DFT results

* LiBaP [P-6m2]: HSEsol formation energy -1.02 eV atom⁻¹
* Ni2Pd3Cl10 [C2/m]: r²SCAN+U+rVV10 theoretical direct gap E_g^dir 1.29 eV
* RbGa25Ge23Te24 [R3]: r²SCAN+rVV10 atomic volume 30.6 Å³/atom
* BiReO4 [Cmcm]: PBE formation energy -1.46 eV atom⁻¹